Relaxed structures from a DFT study of S on Si's site at the 90° Shockley partial in Si (Fd-3m)

They can include metastable forms and reference structures, such as a clean host or a free molecule. Learned potentials proposed many of the starting structures, and made any amorphous part.

The defect in the dipole's cell (SSi575), relaxed in r2SCAN:
576
Lattice="18.8433 -18.9121 -0.0004 21.0148 18.9121 -0.0003 0 0 15.3992" pbc="T T T"
Si 16.439 -13.003 0.038
Si 23.079 -12.991 0.042
Si 18.657 -12.21 0.033
Si 25.252 -12.157 0.037
Si 11.926 -9.858 0.026
Si 7.478 -6.657 0.046
Si 9.708 -5.788 0.043
Si 30.707 5.781 0.043
Si 32.936 6.65 0.042
Si 26.255 9.06 0.001
Si 28.496 9.855 0.028
Si 15.155 12.193 0.006
Si 21.754 12.211 0.031
Si 17.334 13.009 0.027
Si 23.969 13 0.042
Si 21 -16.152 0.093
Si 16.521 -15.365 0.073
Si 9.699 -3.371 0.064
Si 31.764 -2.857 0.133
Si 5.066 -2.747 0.102
Si 37.854 -0.4 0.131
Si 35.542 0.367 0.149
Si 35.317 2.734 0.08
Si 8.647 2.899 0.127
Si 30.69 3.358 0.067
Si 4.334 3.569 0.097
Si 17.232 15.362 0.074
Si 23.87 15.36 0.082
Si 19.407 16.166 0.079
Si 2.471 0.402 0.177
Si 4.732 -0.392 0.252
Si 9.094 0.621 0.529
Si 31.244 -0.604 0.615
Si 11.364 0.629 1.423
Si 29.009 -0.629 1.535
Si 15.749 -0.395 1.694
Si 26.416 -3.601 1.831
Si 13.153 -3.473 1.823
Si 19.905 -3.541 1.835
Si 28.622 -2.916 1.818
Si 15.454 -2.741 1.821
Si 22.141 -2.735 1.831
Si 22.395 -0.384 1.788
Si 18.013 0.394 1.761
Si 24.641 0.415 1.758
Si 18.287 2.744 1.819
Si 24.958 2.759 1.847
Si 11.776 2.912 1.783
Si 20.523 3.549 1.835
Si 13.991 3.597 1.803
Si 14.052 5.937 1.842
Si 15.293 -9.84 1.925
Si 21.941 -9.848 1.918
Si 28.52 -9.796 1.869
Si 17.525 -9.056 1.915
Si 24.137 -9.043 1.911
Si 30.74 -6.79 1.869
Si 17.561 -6.692 1.876
Si 24.158 -6.7 1.875
Si 13.087 -5.855 1.877
Si 19.794 -5.9 1.871
Si 26.362 -5.935 1.857
Si 27.25 3.507 1.866
Si 20.632 5.908 1.868
Si 27.328 5.88 1.9
Si 16.257 6.708 1.859
Si 22.865 6.701 1.881
Si 9.685 6.8 1.861
Si 16.278 9.055 1.891
Si 22.9 9.063 1.915
Si 11.904 9.807 1.869
Si 25.131 9.85 1.93
Si 18.476 9.855 1.909
Si 18.437 12.209 1.944
Si 17.674 -16.148 2.002
Si 19.875 -15.354 2.006
Si 13.085 -13.019 1.972
Si 19.776 -12.998 1.964
Si 15.312 -12.211 1.959
Si 21.975 -12.202 1.96
Si 10.814 -9.027 1.953
Si 10.829 -6.621 1.956
Si 32.917 -5.979 1.952
Si 6.321 -5.887 1.976
Si 32.865 -3.648 2.017
Si 6.249 -3.514 2.012
Si 34.99 -2.757 2.019
Si 8.469 -2.648 2.025
Si 31.946 2.664 2.023
Si 5.436 2.77 2.031
Si 34.168 3.521 2.002
Si 7.565 3.662 2.038
Si 7.506 5.994 1.968
Si 29.591 6.629 1.957
Si 29.609 9.034 1.956
Si 25.108 12.22 1.961
Si 20.635 13.006 1.957
Si 20.53 15.362 1.997
Si 22.727 16.154 2.01
Si 1.376 -0.401 2.079
Si 38.963 0.401 2.052
Si 34.602 -0.413 2.171
Si 5.808 0.424 2.196
Si 8.088 -0.31 2.385
Si 32.335 0.337 2.397
Si 12.378 -0.302 3.421
Si 28.028 0.316 3.504
Si 25.741 -0.394 3.643
Si 14.675 0.406 3.596
Si 25.421 -2.74 3.746
Si 12.029 -2.645 3.74
Si 19.081 -0.398 3.701
Si 21.331 0.411 3.718
Si 14.998 2.752 3.721
Si 17.221 3.539 3.746
Si 10.771 3.758 3.735
Si 18.638 -9.841 3.846
Si 25.223 -9.825 3.84
Si 27.421 -9.051 3.797
Si 14.169 -9.047 3.846
Si 20.852 -9.048 3.839
Si 14.2 -6.666 3.807
Si 20.885 -6.69 3.802
Si 27.424 -6.732 3.783
Si 29.644 -6.056 3.783
Si 16.455 -5.901 3.797
Si 23.099 -5.887 3.796
Si 29.647 -3.753 3.754
Si 16.557 -3.538 3.754
Si 23.202 -3.53 3.763
Si 18.819 -2.75 3.757
Si 28.389 2.663 3.767
Si 21.604 2.763 3.763
Si 23.863 3.555 3.775
Si 17.324 5.897 3.781
Si 23.967 5.917 3.808
Si 10.778 6.063 3.775
Si 12.998 6.738 3.774
Si 19.54 6.697 3.796
Si 26.219 6.689 3.825
Si 13.003 9.058 3.794
Si 19.572 9.055 3.828
Si 15.2 9.83 3.827
Si 21.787 9.85 3.843
Si 21 -16.151 3.937
Si 16.551 -15.348 3.926
Si 16.453 -12.988 3.889
Si 23.079 -12.992 3.891
Si 18.668 -12.201 3.885
Si 25.252 -12.159 3.886
Si 11.93 -9.848 3.878
Si 7.476 -6.654 3.899
Si 9.708 -5.786 3.894
Si 9.698 -3.369 3.915
Si 31.775 -2.884 3.946
Si 5.07 -2.747 3.946
Si 35.355 2.759 3.935
Si 30.721 3.389 3.913
Si 4.334 3.568 3.944
Si 30.715 5.802 3.894
Si 32.947 6.666 3.893
Si 26.253 9.067 3.856
Si 28.495 9.858 3.882
Si 15.175 12.162 3.865
Si 21.756 12.21 3.875
Si 17.346 12.998 3.879
Si 23.97 13 3.889
Si 17.253 15.351 3.926
Si 23.874 15.36 3.926
Si 19.426 16.162 3.933
Si 37.948 -0.394 4.011
Si 2.476 0.404 4.005
Si 8.644 2.898 3.977
Si 4.734 -0.391 4.088
Si 35.693 0.403 4.058
Si 31.324 -0.608 4.354
Si 9.087 0.619 4.38
Si 29.078 -0.61 5.338
Si 11.358 0.628 5.274
Si 15.75 -0.394 5.55
Si 22.423 -0.383 5.633
Si 18.014 0.396 5.622
Si 24.685 0.408 5.593
Si 11.774 2.911 5.635
Si 28.519 -9.798 5.719
Si 30.74 -6.79 5.715
Si 17.563 -6.689 5.728
Si 24.168 -6.69 5.725
Si 13.088 -5.853 5.728
Si 19.797 -5.898 5.723
Si 26.374 -5.921 5.704
Si 26.439 -3.582 5.674
Si 13.153 -3.472 5.675
Si 19.906 -3.538 5.688
Si 28.655 -2.897 5.657
Si 15.456 -2.74 5.674
Si 22.142 -2.732 5.685
Si 18.285 2.747 5.672
Si 24.974 2.755 5.69
Si 27.274 3.49 5.698
Si 13.989 3.597 5.655
Si 20.521 3.551 5.691
Si 14.051 5.936 5.696
Si 20.629 5.91 5.722
Si 27.337 5.869 5.741
Si 16.26 6.699 5.712
Si 22.862 6.703 5.736
Si 9.683 6.798 5.712
Si 16.285 9.041 5.746
Si 11.904 9.807 5.718
Si 13.093 -13.012 5.821
Si 19.787 -12.989 5.815
Si 15.32 -12.206 5.81
Si 21.984 -12.195 5.811
Si 15.296 -9.835 5.776
Si 21.948 -9.841 5.769
Si 17.528 -9.052 5.767
Si 10.815 -9.023 5.805
Si 24.144 -9.034 5.761
Si 10.829 -6.618 5.808
Si 32.923 -5.992 5.793
Si 6.317 -5.882 5.827
Si 32.873 -3.663 5.838
Si 34.184 3.529 5.849
Si 7.503 5.992 5.818
Si 29.597 6.63 5.811
Si 29.611 9.035 5.809
Si 22.897 9.067 5.768
Si 18.482 9.846 5.759
Si 25.127 9.854 5.783
Si 18.452 12.198 5.792
Si 25.104 12.224 5.814
Si 20.648 12.999 5.807
Si 20.552 15.354 5.843
Si 17.7 -16.137 5.855
Si 19.894 -15.344 5.858
Si 6.244 -3.51 5.864
Si 35 -2.764 5.857
Si 8.465 -2.646 5.876
Si 1.436 -0.398 5.931
Si 39.06 0.42 5.905
Si 31.963 2.665 5.86
Si 5.43 2.769 5.882
Si 7.561 3.66 5.889
Si 22.744 16.153 5.858
Si 34.645 -0.415 6.007
Si 5.791 0.421 6.049
Si 8.077 -0.309 6.237
Si 32.368 0.327 6.167
Si 12.374 -0.303 7.27
Si 28.082 0.317 7.35
Si 14.668 0.406 7.446
Si 25.784 -0.391 7.489
Si 27.422 -9.046 7.647
Si 27.427 -6.726 7.633
Si 29.646 -6.051 7.63
Si 16.458 -5.9 7.649
Si 23.107 -5.88 7.646
Si 29.658 -3.748 7.601
Si 16.56 -3.536 7.606
Si 23.216 -3.524 7.612
Si 18.825 -2.748 7.611
Si 25.44 -2.732 7.594
Si 12.027 -2.645 7.59
Si 19.104 -0.397 7.554
Si 21.369 0.407 7.573
Si 14.996 2.75 7.572
Si 28.404 2.663 7.612
Si 21.614 2.76 7.612
Si 17.219 3.54 7.6
Si 23.875 3.547 7.621
Si 10.77 3.76 7.585
Si 17.323 5.897 7.637
Si 10.777 6.066 7.626
Si 12.995 6.745 7.626
Si 13 9.068 7.648
Si 16.462 -12.982 7.739
Si 23.08 -12.99 7.744
Si 18.676 -12.196 7.736
Si 25.253 -12.156 7.738
Si 11.932 -9.847 7.729
Si 18.643 -9.836 7.697
Si 25.226 -9.822 7.691
Si 14.171 -9.047 7.697
Si 20.858 -9.043 7.69
Si 7.474 -6.651 7.747
Si 14.202 -6.665 7.658
Si 20.892 -6.685 7.653
Si 9.706 -5.785 7.744
Si 30.724 5.793 7.744
Si 23.972 5.911 7.656
Si 19.538 6.699 7.65
Si 26.225 6.68 7.67
Si 32.952 6.665 7.743
Si 19.572 9.057 7.684
Si 26.254 9.061 7.703
Si 15.203 9.825 7.675
Si 21.786 9.852 7.698
Si 28.493 9.863 7.729
Si 15.184 12.155 7.706
Si 21.755 12.212 7.733
Si 17.358 12.985 7.721
Si 23.969 13.002 7.745
Si 21.001 -16.15 7.796
Si 16.567 -15.34 7.777
Si 9.696 -3.368 7.766
Si 31.796 -2.905 7.764
Si 5.067 -2.745 7.804
Si 38.018 -0.391 7.828
Si 35.799 0.424 7.843
Si 35.375 2.767 7.778
Si 8.643 2.9 7.827
Si 30.74 3.37 7.761
Si 4.335 3.569 7.799
Si 17.279 15.334 7.752
Si 23.871 15.362 7.785
Si 19.446 16.158 7.77
Si 2.471 0.404 7.885
Si 4.731 -0.39 7.957
Si 31.344 -0.628 8.092
Si 9.084 0.621 8.229
Si 11.356 0.628 9.123
Si 29.14 -0.579 9.212
Si 15.749 -0.395 9.395
Si 26.459 -3.564 9.525
Si 13.152 -3.473 9.524
Si 19.919 -3.536 9.539
Si 28.677 -2.862 9.499
Si 15.453 -2.741 9.522
Si 22.161 -2.73 9.539
Si 22.47 -0.384 9.494
Si 18.012 0.395 9.463
Si 24.759 0.398 9.469
Si 18.288 2.745 9.52
Si 24.985 2.751 9.539
Si 11.773 2.91 9.484
Si 27.279 3.484 9.545
Si 13.988 3.597 9.504
Si 20.525 3.55 9.537
Si 14.051 5.936 9.544
Si 15.296 -9.839 9.626
Si 21.951 -9.839 9.621
Si 28.522 -9.788 9.571
Si 17.529 -9.053 9.617
Si 24.148 -9.028 9.612
Si 30.738 -6.763 9.573
Si 17.567 -6.689 9.578
Si 24.177 -6.682 9.575
Si 32.935 -6.004 9.636
Si 13.087 -5.854 9.578
Si 19.802 -5.896 9.574
Si 26.384 -5.906 9.554
Si 32.923 -3.678 9.643
Si 20.632 5.909 9.571
Si 27.34 5.864 9.589
Si 29.595 6.635 9.65
Si 16.257 6.705 9.566
Si 22.865 6.701 9.583
Si 9.685 6.805 9.563
Si 16.28 9.051 9.604
Si 22.899 9.064 9.618
Si 11.903 9.827 9.573
Si 25.13 9.85 9.631
Si 18.478 9.852 9.614
Si 17.685 -16.145 9.716
Si 19.884 -15.349 9.714
Si 13.095 -13.021 9.67
Si 19.783 -12.992 9.669
Si 15.32 -12.211 9.66
Si 21.982 -12.195 9.663
Si 10.815 -9.025 9.654
Si 10.829 -6.619 9.657
Si 6.318 -5.884 9.679
Si 6.245 -3.511 9.716
Si 35.049 -2.784 9.682
Si 8.466 -2.646 9.727
Si 32.609 0.287 9.743
Si 31.984 2.628 9.711
Si 5.435 2.772 9.735
Si 34.194 3.516 9.702
Si 7.564 3.665 9.741
Si 7.507 5.998 9.669
Si 29.61 9.038 9.653
Si 18.443 12.205 9.653
Si 25.106 12.221 9.664
Si 20.639 13.004 9.663
Si 20.535 15.36 9.705
Si 22.73 16.155 9.718
Si 1.397 -0.398 9.807
Si 34.821 -0.427 9.774
Si 38.995 0.406 9.801
Si 5.801 0.424 9.905
Si 8.082 -0.309 10.09
Si 12.375 -0.303 11.118
Si 28.239 0.302 11.303
Si 14.671 0.406 11.293
Si 12.027 -2.645 11.44
Si 19.094 -0.399 11.392
Si 25.882 -0.394 11.378
Si 21.353 0.408 11.402
Si 14.997 2.75 11.42
Si 17.22 3.54 11.447
Si 10.771 3.76 11.435
Si 18.638 -9.844 11.547
Si 25.235 -9.808 11.541
Si 14.168 -9.051 11.546
Si 20.855 -9.045 11.54
Si 27.433 -9.024 11.497
Si 14.2 -6.669 11.507
Si 20.895 -6.685 11.503
Si 27.444 -6.696 11.485
Si 29.659 -5.984 11.489
Si 16.455 -5.902 11.497
Si 23.114 -5.877 11.498
Si 29.669 -3.655 11.468
Si 16.558 -3.539 11.453
Si 23.236 -3.52 11.466
Si 18.821 -2.75 11.455
Si 25.469 -2.726 11.457
S 31.686 -0.69 11.476
Si 28.402 2.665 11.463
Si 21.615 2.76 11.457
Si 23.877 3.547 11.467
Si 17.324 5.897 11.485
Si 23.973 5.91 11.503
Si 10.778 6.065 11.474
Si 12.997 6.743 11.473
Si 19.539 6.699 11.499
Si 26.227 6.677 11.518
Si 13 9.064 11.494
Si 19.571 9.057 11.535
Si 15.195 9.841 11.533
Si 21.786 9.852 11.546
Si 21.003 -16.148 11.647
Si 16.535 -15.362 11.634
Si 16.445 -13 11.593
Si 23.084 -12.984 11.594
Si 18.662 -12.206 11.588
Si 25.258 -12.146 11.588
Si 11.931 -9.852 11.577
Si 7.476 -6.655 11.598
Si 9.707 -5.787 11.594
Si 9.697 -3.37 11.615
Si 31.852 -2.908 11.552
Si 35.338 2.73 11.647
Si 30.713 3.381 11.588
Si 4.337 3.573 11.649
Si 30.722 5.797 11.572
Si 32.948 6.658 11.589
Si 26.256 9.058 11.551
Si 28.495 9.857 11.58
Si 15.166 12.178 11.578
Si 21.754 12.212 11.583
Si 17.342 12.999 11.584
Si 23.969 13 11.594
Si 17.243 15.349 11.638
Si 23.869 15.36 11.635
Si 19.417 16.162 11.639
Si 5.066 -2.746 11.654
Si 37.901 -0.398 11.735
Si 2.472 0.405 11.736
Si 8.645 2.899 11.677
Si 4.732 -0.39 11.805
Si 35.61 0.367 11.815
Si 9.089 0.621 12.08
Si 11.36 0.629 12.973
Si 15.75 -0.395 13.242
Si 29.237 -0.456 13.321
Si 22.431 -0.385 13.319
Si 18.014 0.395 13.309
Si 24.7 0.401 13.277
Si 11.775 2.911 13.333
Si 28.52 -9.792 13.418
Si 30.729 -6.776 13.413
Si 17.557 -6.7 13.426
Si 24.188 -6.671 13.426
Si 13.087 -5.855 13.427
Si 19.792 -5.904 13.42
Si 26.398 -5.885 13.41
Si 13.152 -3.473 13.372
Si 19.908 -3.543 13.383
Si 26.507 -3.537 13.387
Si 28.729 -2.78 13.406
Si 15.454 -2.741 13.37
Si 22.146 -2.735 13.378
Si 18.288 2.744 13.368
Si 24.978 2.749 13.387
Si 20.524 3.549 13.384
Si 27.277 3.484 13.4
Si 13.99 3.597 13.353
Si 14.052 5.936 13.393
Si 20.632 5.909 13.419
Si 27.338 5.863 13.439
Si 16.258 6.705 13.414
Si 22.865 6.701 13.431
Si 9.684 6.803 13.41
Si 11.901 9.818 13.414
Si 13.051 -13.071 13.521
Si 19.783 -12.992 13.517
Si 15.286 -12.242 13.509
Si 21.982 -12.192 13.511
Si 15.28 -9.861 13.475
Si 21.954 -9.835 13.469
Si 17.515 -9.068 13.466
Si 10.814 -9.028 13.503
Si 24.152 -9.02 13.461
Si 10.829 -6.622 13.506
Si 6.319 -5.885 13.528
Si 32.891 -5.938 13.487
Si 31.834 2.579 13.539
Si 34.103 3.444 13.548
Si 7.506 5.995 13.518
Si 29.599 6.618 13.5
Si 29.612 9.027 13.502
Si 16.279 9.05 13.451
Si 22.899 9.064 13.466
Si 25.13 9.849 13.479
Si 18.477 9.854 13.463
Si 18.44 12.208 13.503
Si 25.107 12.22 13.513
Si 20.637 13.003 13.512
Si 17.683 -16.146 13.563
Si 19.882 -15.349 13.561
Si 32.847 -3.587 13.564
Si 6.245 -3.512 13.565
Si 34.982 -2.728 13.56
Si 8.466 -2.647 13.576
Si 1.393 -0.401 13.649
Si 38.992 0.405 13.64
Si 5.435 2.771 13.583
Si 7.564 3.663 13.589
Si 20.531 15.358 13.555
Si 22.727 16.153 13.565
Si 34.316 -0.438 13.681
Si 31.712 0.191 13.817
Si 5.801 0.423 13.753
Si 8.084 -0.309 13.939
Si 12.378 -0.304 14.967
Si 27.94 0.335 15.126
Si 14.673 0.406 15.142
Si 19.09 -0.399 15.241
Si 25.691 -0.397 15.223
Si 21.348 0.408 15.25
Si 27.421 -9.048 15.346
Si 20.885 -6.693 15.35
Si 27.427 -6.728 15.335
Si 29.645 -6.055 15.338
Si 16.454 -5.904 15.345
Si 23.099 -5.888 15.344
Si 29.655 -3.753 15.324
Si 16.557 -3.54 15.301
Si 23.206 -3.533 15.307
Si 18.82 -2.751 15.303
Si 25.427 -2.745 15.295
Si 12.029 -2.646 15.289
Si 14.998 2.75 15.269
Si 28.353 2.666 15.348
Si 21.611 2.76 15.306
Si 17.221 3.539 15.295
Si 23.871 3.549 15.314
Si 10.773 3.761 15.284
Si 17.324 5.896 15.333
Si 10.779 6.067 15.323
Si 12.997 6.745 15.321
Si 19.539 6.698 15.347
Si 12.999 9.066 15.34
Si 18.633 -9.849 15.394
Si 25.225 -9.823 15.39
Si 14.164 -9.055 15.395
Si 20.849 -9.052 15.387
Si 14.199 -6.671 15.356
Si 23.972 5.912 15.352
Si 26.225 6.68 15.367
Si 19.572 9.057 15.382
Si 15.191 9.853 15.37
Si 21.786 9.851 15.395
